Calculated properties

- cubic double perovskite Sr₂MnWO₆ (Fm3̄m, No. 225): r2SCAN+U energy of formation -2.76 eV/atom